Calculated properties

amorphous HfO₂ with a surface OH density of 6.7 nm⁻², surface Hf atom (bonded to 6 O, and to Cl of the adsorbate; 3.2 Å below the adsorbate-free surface's top heavy atom) beside intact adsorbed TiCl4, surface coverage 0.84 nm⁻²
functional: r²SCAN on r²SCAN+rVV10 geometries
remark: one small patch, and a learned potential made the glass; a bond of the surface opens
net Bader charge of the hafnium atom in the ground state: 2.66 e
Bader charge of Hf with the core hole (hole charge included): 2.79 e